{"formula": "Co(CO₃)F", "sg": "P2/c", "xc": "r²SCAN+U+rVV10", "volume [Å³ per atom]": 10}